First-principles data

Crystal  Symmetry  System  Functional  Remark  Result
splitting of Al(C2H5)Cl* into AlCl* and C2H5* on the NiAl(100) surface with aluminum as the outermost layer  -  -  RPBE//rev-vdW-DF2  -  activation energy from the adsorbed reactant 0.47 eV
antipolar orthorhombic (Pbca) ZrO2 with La on 6.25% of the cation sites and compensating vacancies on 1.56% of the O sites  -  clamped to the polar phase's (001) plane at -2% biaxial strain, in its own lowest orientation, one quasi-random Zr30La2O63 cell  HSE06 on r²SCAN+rVV10 geometries  not checked against measurements  theoretical E_gap (counting any defect levels) 5.0 eV
Re diffusion along the Σ3 (112)[1-10] symmetric tilt grain boundary in bcc W  -  -  RPBE  the same calculation in r2SCAN missed its lab check  ΔE for moving the solute from its most stable bulk W site to the segregation site (negative = downhill) -0.25 eV
SiIOCH3 adsorbed on Si-terminated HfSi(210) (axes b < c < a)  -  -  RPBE//rev-vdW-DF2  the same calculation in rev-vdW-DF2 missed its lab check  formation energy against CH4(g), H2O(g), SiH4(g), HI(g) and H2(g) -0.50 eV
Ge(001)-(2×1)-Cl surface  -  reaction P(SiH3)3(g) + Cl* → P(SiH3)2* + SiH3Cl(g) (exchange with a surface group; the two bonds swap partners) at a surface Sn atom next to Ge, 2.56 nm² cell  rev-vdW-DF2//r²SCAN+rVV10  not checked against measurements  E_ads before reaction (negative = bound) -0.55 eV; reaction energy after desorption of the gaseous product, relative to the separated reactants -0.46 eV; energy change from separated reactants to products still adsorbed on the surface -0.47 eV; desorption energy E_des (gaseous product) 0.01 eV
bare Si0.5Ge0.5(100), with buckled dimers (p(2×2))  -  C atom (bonded to 2 H and 2 C; one of 2 alike) of intact adsorbed Ru(EtCp)2, coverage 0.82 per nm²  r²SCAN+rVV10  one random arrangement of the alloy; partly dissociated, with a bond stretched by over 18%  smallest bonded C–H distance 1.09 Å; longest C–H bond 1.10 Å; min. C-C bond distance 1.49 Å; longest C-C bond distance 1.53 Å; height h above the top non-H atom of the adsorbate-free slab 2.4 Å
iridium (Ir)  Fm-3m  cleavage fracture on a (111) plane decorated with S_Ir substitutional defects, 3.91 S per nm² or 1 per 4 primitive cells of the plane, neutral cell, cut between atomic planes 2.22 Å apart, with S in the crystal before cleaving  r2SCAN  -  Bader charge on S -0.11 e; shortest sulfur-iridium distance 2.242 Å; dilation normal to the plane of the sheet 0.08 Å
amorphous oxide of In and Ga in the atomic ratio 1:2  -  H atom (of a hydroxyl; nearest O at 0.995 and 1.69 Å; its O has Ga at 1.97 Å (which has 4 O), In at 2.21 Å (6 O), In at 2.42 Å (6 O)) at interstitial H (charge +1; as a hydroxyl; nearest metals Ga at 2.3 Å, In at 2.6 Å, In at 2.6 Å, Ga at 2.7 Å and Ga at 2.7 Å)  LAK on r²SCAN geometries  such values missed their lab check, which had only other elements; a learned potential made the glass  ²H quadrupole coupling constant C_Q 0.198 MHz; η (EFG) 0.04
4L InSe (AbbA/BccB/CbbC/BaaB)  -  sites lettered from the bottom, anions in capitals  rev-vdW-DF2  not checked against measurements; sensitive to the choice of valence shells  interlayer E_bind (per interface) 15.75 meV/Å²
zirconium mononitride (ZrN)  Fm-3m  vacancy-assisted Rh migration, on N's site, paired with a vacancy of N  RPBE on r²SCAN geometries  not checked against measurements  solute–vacancy binding energy (positive = attractive) 0.02 eV
SiHCl3* → SiCl3* + H* on tetragonal MoSi2(112), Si-terminated, 2.4 (CH3)3CN nm⁻² precoverage  -  1.65 nm² cell  harmonic transition-state theory on optB88-vdW//rev-vdW-DF2  the same calculation in rev-vdW-DF2 missed its lab check on clean surfaces' barriers; the barrier may be too low, as DFT didn't follow the whole path; may be too fast, as any rise to the separated fragments isn't counted  log₁₀ of the forward rate constant kf (s⁻¹) at 200 °C 7.6; log₁₀ of the forward rate constant kf (s⁻¹) at 300 °C 8.5; log₁₀ of the forward rate constant kf (s⁻¹) at 400 °C 9.2; log10 γ (reaction probability per gas-phase collision with the surface, no blocking by the layer, 300 °C) -3.3
gallium(III) phosphide (GaP)  -  (Si_Ga + V_P) complex, charge -1, spin 1/2, about C1 symmetry, nucleus: P with 4 Ga at 2.35 to 2.41 Å, 2.41 Å from the atom with the most spin  r²SCAN on HSE06 geometries  a lower, rearranged state exists; the isotropic part lacks core polarization  isotropic ³¹P hyperfine coupling constant 163 MHz; b(³¹P) (A∥ = a + 2b) 19.6 MHz
RhAl  Pm-3m  Cd migration by the vacancy mechanism, on Rh's site, paired with a vacancy of Rh, rich limits set by the pure elements or spontaneous vacancies, ignoring other compounds  optB86b-vdW on r²SCAN geometries  the same calculation in r2SCAN missed its lab check; may not be converged with the cell's size; an upper bound; diffusion in real samples may be far faster  Q with thermal equilibrium vacancies (Rh-rich limit) 4.81 eV; Q with thermal equilibrium vacancies (Al-rich limit) 3.08 eV
amorphous oxide of In and Zn in the atomic ratio 5:1  -  O atom (bonded to 3 In and 1 Zn; 2.75 Å from the defect) at an O vacancy with one H 2.8 Å away (charge -1; as H on metal; the missing O was bonded to 3 In; the metals nearest to the vacant site are In at 1.5 Å, In at 1.9 Å, In at 2.3 Å, In at 2.8 Å and In at 3.4 Å)  LAK on r²SCAN geometries  such values missed their lab check; a learned potential made the glass; metals trap two of the electrons, and in HSE06 such forms are almost never as stable as charge +1  ¹⁷O quadrupole coupling constant (C_Q) 2.33 MHz
quartz (silicon dioxide)  P3_221  (Zr_Si + Li_i) complex, charge 0, spin 1/2, about C2 symmetry, nucleus: O with 1 Si at 1.59 Å and 1 Zr at 1.95 Å, 1.95 Å from the atom with the most spin, mean of 2 alike  r²SCAN on HSE06 geometries  in a test radical the isotropic part was over 25% off the all-electron value  ¹⁷O hyperfine coupling (Axx + Ayy + Azz)/3 2.93 MHz; ¹⁷O dipolar hyperfine coupling T (A∥ = a_iso + 2T) -1.47 MHz
surface obtained by adding 3.1 HCl units per nm² to clean Ge(100) with p(2×2) dimer buckling  -  recoil ejection of GeCl from the surface, kick along the outward normal to the group GeCl as a whole, which has 3 Ge-Ge bonds to the surface and whose Ge lies 2.03 Å below the highest atom, 1.28 nm² cell at 0 K  r²SCAN+rVV10 on r²SCAN geometries  the same calculation in r2SCAN missed its lab check on differences between elements' cohesive energies  frozen-geometry removal energy E_rem of neutral GeCl 5.33 eV
HCOOH* → COOH* + H* on Ru(10-15) precovered with 5.9 C2H5/nm²  -  1.35 nm² cell  optB88-vdW//rev-vdW-DF2  the same calculation in rev-vdW-DF2 missed its lab check on clean surfaces' barriers; the layer rearranges into a higher form than its reference, and a lower one may exist; the layer has a lower arrangement that the search missed; the search may have missed a lower arrangement of the layer  activation energy from the adsorbed reactant 0.79 eV
rutile germanium oxide  -  (Ga_Ge + V_O) complex, charge -1, atom: Ga with 5 O at 1.87 to 1.91 Å, part of the defect  HSE06 ΔSCF on r²SCAN geometries  such values missed their lab check, which had only other elements  Ga 2p XPS chemical shift vs. Ga on the Ge site (q = -1) 0.36 eV
a shorted capacitor of polar (Pca21) HfO2 (001) between Mo(110) electrodes  -  8 cation planes thick, bcc Mo strained to fit the film, abrupt single-domain model, polarization counted from cubic fluorite, with 1/2 O removed and 1/2 N added for each outermost cation at its top interface, polarized toward the top interface  RPBE on r²SCAN+rVV10 geometries  not checked against measurements  Δ(E_CBM − EF) at the top interface relative to the stoichiometric termination -0.79 eV
SiH3(NMe2) adsorbed on bare 4H-SiC(11-20)  -  coverage 0.93 per nm², intact  rev-vdW-DF2//r²SCAN+rVV10  the same calculation in r2SCAN+rVV10 missed its lab check; at best metastable, as a reacted form is lower in r2SCAN+rVV10  Ead (negative values indicate attraction to the surface) -1.60 eV
indium(III) phosphide (InP)  -  Na_In, net spin 0 μB at charge 0 and 1 μB at charge -1  HISS  the spin is unsure; one vibration describes it poorly; from an extrapolated curve; such values missed their lab check  Huang–Rhys factor in charge state 0, starting from the geometry of charge state -1 46
Ta  Im-3m  P trapped at a vacancy, P next to 14 Ta, including the vacancy's formation, P taken from P2 gas  r²SCAN+rVV10 on rescaled r²SCAN geometries  not checked against measurements  solution energy without ZPE correction -1.75 eV; energy of dissolution (r2SCAN ZPVE included) -1.75 eV
amorphous In-Ga oxide (In:Ga = 1:5)  -  O atom (bonded to 3 Ga at 1.87 to 2.27 Å), defect-free, quenched sample 7  r2SCAN  such values missed their lab check; a learned potential made the glass  ¹⁷O quadrupole coupling constant (C_Q) 5.80 MHz; η (EFG) 0.39
gas-phase reaction Hf(CH3O)(MeCp)2(CH3) + B(OH)(OSiH3)2 → Hf(OB(OSiH3)2)(CH3O)(MeCp)2 + CH4  -  second reactant: a molecular model of boron's hydroxyl; surface modeled: silica  ωB97X-D3(BJ)  another of the model's groups binds in the highest saddle, which may lie too low  ΔS‡ (298 K, 1 bar, singlet path, vs. separated reactants) -247.8 J/(mol K); change in zero-point energy on going from the free reactants to the singlet transition state 0.4 kJ/mol
Mo  Im-3m  ordered alloy with Te on 1 of 16 Mo sites, neutral Mo15Te cell of symmetry Pm-3m, in tension along [100], other stresses relaxed  r2SCAN  not checked against measurements; earlier instabilities weren't tested  ideal strength in tension (first peak of the true stress vs. strain curve) 23.6 GPa; ε_eng at peak tensile stress 13.4 %; ideal tensile strength change (σ_alloy − σ_host)/σ_host -25.1 %
Mg_Si substitutional defect at the coincidence-site interface of tetragonal-phase WSi2(110) and Ti-terminated TiN(111)  -  one solute atom per 0.71 nm², matched at 4:9 surface cells, rotated by 0.2°, TiN strained by 1.2% and 0.4%  RPBE  the same calculation in r2SCAN missed its lab check; an idealized interface, with no sites tried inside the TiN; the conductor would break within itself first  solute-induced change in the work of separation per solute atom in the Rice-Wang model, solute on the TiN side after fracture (negative = embrittling) -0.26 eV
W–O bond cleavage in WO2(OH)-OWO2OH (WO3 cluster model) by HF2⁻ and NH4⁺ in aqueous solution  -  3 further explicit waters, etchant at 1 mol/L, its parts already together, a path on which the metal first binds the new group  ωB97M-V/SMD//B3LYP-D4  this method missed its lab check; the vibrations don't confirm a saddle; the metal has fewer neighbors than in many solids, so may react far more easily than its film; the metal may hold too few waters; ωB97M-V's barriers on metals are below measured ones; forms with a further bridge, which can be much lower, were left out  gas-phase electronic energy component of the Gibbs free energy of activation at 25 °C 127.4 kJ/mol; ΔΔG‡_solv (continuum model, 25 °C) -60.9 kJ/mol; ZPE contribution to ΔG‡ at 25 °C -7.0 kJ/mol; thermal enthalpy part of the Gibbs energy barrier at 25 °C 0.5 kJ/mol; entropy term (-TΔS) of the free energy barrier at 25 °C -4.9 kJ/mol
H interstitial in 3:1:2 (In:Al:Zn) amorphous In-Al-Zn oxide  -  mean over sites  HSE06  a learned potential made the glass; not checked against measurements  lowest single-hop barrier, charge +1, proton hopping to another O 0.69 eV
amorphous In-Ga-Zn oxide (In:Ga:Zn = 10:1:1)  -  O atom (bonded to 2 In, 1 Ga and 1 Zn; 3.24 Å from the defect) at interstitial H (charge -1; as a hydroxyl; nearest metals In at 2.5 Å, In at 2.6 Å, In at 2.7 Å, In at 2.7 Å and In at 3.0 Å)  HSE06 on r²SCAN geometries  such values missed their lab check; a learned potential made the glass; it may ionize in a larger cell; metals trap two of the electrons, and in HSE06 such forms are almost never as stable as charge +1; includes a lasting rearrangement of the glass  ¹⁷O quadrupole coupling constant (C_Q) -1.16 MHz
cleavage of hydrogen from surface-bound CH3CH(CH3)CH3, with CH3CH(CH2)CH3 and H both staying adsorbed, on Ni2Al3(10-11) terminated by aluminum  -  -  r²SCAN+rVV10//rev-vdW-DF2  not checked against measurements  surface reaction energy ΔE, each adsorbate in its own cell -0.43 eV
amorphous phase of In-Ga-Zn-O with 2:1:3 cation stoichiometry  -  O atom (bonded to 1 Ga and 3 Zn; 3.15 Å from the defect) at an O vacancy (charge 0; the missing O was bonded to 3 In and 1 Zn; nearest metals Zn at 1.9 Å, In at 1.9 Å, In at 2.1 Å, In at 2.3 Å and Ga at 3.3 Å)  HSE06 on r²SCAN geometries  such values missed their lab check; a learned potential made the glass  ¹⁷O quadrupole coupling constant (C_Q) 2.18 MHz
H_i in the interfacial region of Al2O3 on Si(001)  -  0.0 Å into the amorphous Al2O3 from interface 2, the lower (001) face of Si against Al2O3, bonded to 1 Si at charge +1, bonded to 1 Si at charge -1, Fermi level at the VBM of Si, against H2 molecules  r2SCAN  one site in one model; its rebonding leaves an atom further out short of a bond; not checked against measurements  defect formation energy in charge state 0 1.22 eV